Calculated properties

* amorphous InGaZnO4, O vacancy holding one H (charge 0; as H on metal; the missing O was bonded to 2 In, 1 Ga and 1 Zn; nearest metals In at 1.9 Å, In at 2.1 Å, Zn at 2.2 Å, Ga at 3.3 Å and Ga at 3.4 Å): HSE06 on r²SCAN geometries (remark: not checked against measurements; a learned potential made the glass; it may ionize in a larger cell; this form is never the stable one in HSE06) rms EPR linewidth ΔB_rms (whole pattern, In, Ga and H hyperfine structure) 396.4 mT, second-moment width √M2 of the full In, Ga and H ESR hyperfine envelope omitting the nucleus with the largest share of M2 44.8 mT, spin participation ratio (as a fraction of a cell of about 170 atoms) 0.038
* amorphous In-Ga-Zn oxide (In:Ga:Zn = 2:1:1), O vacancy holding one H (charge 0; as H on metal; the missing O was bonded to 3 In and 1 Ga; nearest metals In at 1.8 Å, In at 2.4 Å, Ga at 2.5 Å, In at 3.5 Å and In at 3.6 Å): HSE06 on r²SCAN geometries (remark: not checked against measurements; a learned potential made the glass; this form is never the stable one in HSE06) rms EPR linewidth ΔB_rms (whole pattern, In, Ga and H hyperfine structure) 45.0 mT, second-moment width √M2 of the full In, Ga and H ESR hyperfine envelope omitting the nucleus with the largest share of M2 14.9 mT, spin participation ratio (as a fraction of a cell of about 170 atoms) 0.037
* amorphous In-Ga-Zn-O (In:Ga:Zn = 2:3:1), O vacancy (charge +1; the missing O was bonded to 1 In and 2 Ga; nearest metals Ga at 1.8 Å, In at 2.1 Å, Ga at 2.6 Å, Ga at 3.4 Å and Ga at 3.7 Å): LAK on r²SCAN geometries (remark: not checked against measurements; a learned potential made the glass; this form is never the stable one in HSE06) rms EPR linewidth ΔB_rms (whole pattern, In, Ga and H hyperfine structure) 154.4 mT, second-moment width √M2 of the full In, Ga and H ESR hyperfine envelope omitting the nucleus with the largest share of M2 38.7 mT, spin participation ratio (as a fraction of a cell of about 170 atoms) 0.055
* amorphous gallium-zinc oxide (1:1 Ga:Zn), O vacancy (charge +1; the missing O was bonded to 2 Ga and 1 Zn; nearest metals Ga at 1.9 Å, Zn at 2.2 Å, Ga at 2.9 Å, Ga at 3.0 Å and Ga at 3.6 Å): r²SCAN (remark: not checked against measurements; a learned potential made the glass; this form is never the stable one in HSE06) rms EPR linewidth ΔB_rms (whole pattern, In, Ga and H hyperfine structure) 29.7 mT, second-moment width √M2 of the full In, Ga and H ESR hyperfine envelope omitting the nucleus with the largest share of M2 1.5 mT, spin participation ratio (as a fraction of a cell of about 160 atoms) 0.045
* amorphous gallium-zinc oxide (1:2 Ga:Zn), O vacancy (charge +1): LAK on r²SCAN geometries (remark: not checked against measurements; a learned potential made the glass; such forms are almost never the stable ones; some sites may ionize in a larger cell; some sites aren't minima in HSE06) SD of the complete ESR hyperfine pattern from In, Ga and H (26-site average) 51.0 mT, minimum standard deviation of the full EPR spectrum due to In, Ga and H hyperfine coupling among 26 sites 1.0 mT, square root of the second central moment of the full In, Ga and H EPR hyperfine pattern, maximum over 26 sites 153.1 mT, 1σ spread among 26 sites in the standard deviation of the whole electron spin resonance pattern due to indium, gallium and hydrogen hyperfine splittings 38.4 mT
* amorphous Ga₂O₃, interstitial H (charge 0; as a hydroxyl; nearest metals Ga at 2.1 Å, Ga at 2.5 Å, Ga at 2.6 Å, Ga at 3.0 Å and Ga at 3.0 Å): LAK on r²SCAN geometries (remark: not checked against measurements; a learned potential made the glass; it may ionize in a larger cell; this form is never the stable one in HSE06) rms EPR linewidth ΔB_rms (whole pattern, In, Ga and H hyperfine structure) 104.8 mT, second-moment width √M2 of the full In, Ga and H ESR hyperfine envelope omitting the nucleus with the largest share of M2 8.6 mT, spin participation ratio (as a fraction of a cell of about 180 atoms) 0.031
* amorphous In-Ga-Zn oxide (In:Ga:Zn = 2:1:2), O vacancy (charge +1; the missing O was bonded to 1 In and 3 Zn; nearest metals Zn at 1.5 Å, Zn at 2.1 Å, In at 2.5 Å, Zn at 3.5 Å and Ga at 3.6 Å): LAK on r²SCAN geometries (remark: not checked against measurements; a learned potential made the glass; it may ionize in a larger cell; this form is never the stable one in HSE06) rms EPR linewidth ΔB_rms (whole pattern, In, Ga and H hyperfine structure) 30.4 mT, second-moment width √M2 of the full In, Ga and H ESR hyperfine envelope omitting the nucleus with the largest share of M2 13.9 mT, spin participation ratio (as a fraction of a cell of about 160 atoms) 0.062
* amorphous In-Zn oxide (In:Zn = 1:2), interstitial H (charge 0; as H on metal; nearest metals Zn at 1.7 Å, Zn at 1.8 Å, In at 2.3 Å, In at 2.7 Å and Zn at 3.5 Å): HSE06 on r²SCAN geometries (remark: not checked against measurements; a learned potential made the glass; this form is never the stable one in HSE06) rms EPR linewidth ΔB_rms (whole pattern, In, Ga and H hyperfine structure) 21.0 mT, second-moment width √M2 of the full In, Ga and H ESR hyperfine envelope omitting the nucleus with the largest share of M2 14.0 mT, spin participation ratio (as a fraction of a cell of about 160 atoms) 0.046
* amorphous indium-zinc oxide (1:3 In:Zn), interstitial H (charge 0; as H on metal; nearest metals Zn at 1.9 Å, Zn at 2.2 Å, Zn at 2.7 Å, Zn at 2.7 Å and Zn at 2.9 Å): HSE06 on r²SCAN geometries (remark: not checked against measurements; a learned potential made the glass; this form is never the stable one in HSE06) rms EPR linewidth ΔB_rms (whole pattern, In, Ga and H hyperfine structure) 20.6 mT, second-moment width √M2 of the full In, Ga and H ESR hyperfine envelope omitting the nucleus with the largest share of M2 5.1 mT, spin participation ratio (as a fraction of a cell of about 150 atoms) 0.027
* amorphous gallium-zinc oxide (1:5 Ga:Zn), O vacancy holding one H (charge 0; as H on metal; the missing O was bonded to 5 Zn; nearest metals Zn at 2.0 Å, Zn at 2.2 Å, Zn at 2.2 Å, Zn at 2.4 Å and Zn at 2.4 Å): HSE06 on r²SCAN geometries (remark: not checked against measurements; a learned potential made the glass; it may ionize in a larger cell; this form is never the stable one in HSE06) rms EPR linewidth ΔB_rms (whole pattern, In, Ga and H hyperfine structure) 5.8 mT, second-moment width √M2 of the full In, Ga and H ESR hyperfine envelope omitting the nucleus with the largest share of M2 1.5 mT, spin participation ratio (as a fraction of a cell of about 150 atoms) 0.049
* amorphous gallium-zinc oxide (2:1 Ga:Zn), O vacancy holding one H (charge 0; as H on metal; the missing O was bonded to 2 Ga and 2 Zn; nearest metals Zn at 1.7 Å, Ga at 2.1 Å, Zn at 2.4 Å, Ga at 2.5 Å and Ga at 3.5 Å): HSE06 on r²SCAN geometries (remark: not checked against measurements; a learned potential made the glass; this form is never the stable one in HSE06) rms EPR linewidth ΔB_rms (whole pattern, In, Ga and H hyperfine structure) 75.0 mT, second-moment width √M2 of the full In, Ga and H ESR hyperfine envelope omitting the nucleus with the largest share of M2 35.1 mT, spin participation ratio (as a fraction of a cell of about 170 atoms) 0.042
* amorphous In-Ga-Zn-O (In:Ga:Zn = 2:1:3), O vacancy (charge +1; the missing O was bonded to 2 In, 1 Ga and 1 Zn; nearest metals Ga at 1.8 Å, In at 2.3 Å, In at 2.4 Å, Zn at 2.5 Å and Ga at 3.2 Å): r²SCAN (remark: not checked against measurements; a learned potential made the glass; it may ionize in a larger cell; this form is never the stable one in HSE06) rms EPR linewidth ΔB_rms (whole pattern, In, Ga and H hyperfine structure) 72.2 mT, second-moment width √M2 of the full In, Ga and H ESR hyperfine envelope omitting the nucleus with the largest share of M2 60.0 mT, spin participation ratio (as a fraction of a cell of about 160 atoms) 0.116
* amorphous In-Ga-Zn-O (In:Ga:Zn = 1:4:1), O vacancy (charge +1; the missing O was bonded to 1 In, 2 Ga and 1 Zn; nearest metals Ga at 1.8 Å, In at 2.3 Å, Zn at 2.7 Å, Ga at 2.8 Å and Zn at 3.2 Å): LAK on r²SCAN geometries (remark: not checked against measurements; a learned potential made the glass; this form is never the stable one in HSE06) rms EPR linewidth ΔB_rms (whole pattern, In, Ga and H hyperfine structure) 119.5 mT, second-moment width √M2 of the full In, Ga and H ESR hyperfine envelope omitting the nucleus with the largest share of M2 74.8 mT, spin participation ratio (as a fraction of a cell of about 170 atoms) 0.042
* amorphous indium-gallium oxide (1:2 In:Ga), O vacancy (charge +1): r²SCAN (remark: not checked against measurements; a learned potential made the glass; such forms are almost never the stable ones; some sites may ionize in a larger cell) SD of the complete ESR hyperfine pattern from In, Ga and H (25-site average) 174.5 mT, minimum standard deviation of the full EPR spectrum due to In, Ga and H hyperfine coupling among 25 sites 54.8 mT, square root of the second central moment of the full In, Ga and H EPR hyperfine pattern, maximum over 25 sites 638.6 mT, 1σ spread among 25 sites in the standard deviation of the whole electron spin resonance pattern due to indium, gallium and hydrogen hyperfine splittings 146.2 mT
* amorphous indium-zinc oxide (1:5 In:Zn), interstitial H (charge 0; as H on metal; nearest metals Zn at 1.6 Å, Zn at 1.8 Å, In at 2.7 Å, Zn at 2.9 Å and Zn at 2.9 Å): LAK on r²SCAN geometries (remark: not checked against measurements; a learned potential made the glass; the structure isn't a minimum in HSE06; this form is never the stable one in HSE06) rms EPR linewidth ΔB_rms (whole pattern, In, Ga and H hyperfine structure) 13.8 mT, second-moment width √M2 of the full In, Ga and H ESR hyperfine envelope omitting the nucleus with the largest share of M2 7.9 mT, spin participation ratio (as a fraction of a cell of about 150 atoms) 0.070
* amorphous In-Ga-Zn-O (In:Ga:Zn = 3:1:1), O vacancy (charge +1; the missing O was bonded to 3 In; nearest metals In at 2.1 Å, In at 2.1 Å, In at 2.1 Å, Ga at 3.5 Å and In at 3.8 Å): HSE06 on r²SCAN geometries (remark: not checked against measurements; a learned potential made the glass; this form is never the stable one in HSE06) rms EPR linewidth ΔB_rms (whole pattern, In, Ga and H hyperfine structure) 163.0 mT, second-moment width √M2 of the full In, Ga and H ESR hyperfine envelope omitting the nucleus with the largest share of M2 98.9 mT, spin participation ratio (as a fraction of a cell of about 170 atoms) 0.069